Calculated properties

Within PBEsol ΔSCF on r2SCAN+rVV10 geometries, a surface Co atom (bonded to 9 Co, and to O of the adsorbate; 0.1 Å above the adsorbate-free surface's top heavy atom; one of 3 alike) beside intact adsorbed OH on clean Co(0001) (coverage 1.19 per nm²) (remark: its calibration, in a metal, may not carry over; about the mean of a spin-split line) is found to have a Co 2p3/2 core-level binding energy (CLBE, Fermi-level reference, aligned to one measured peak) of 778.19 eV.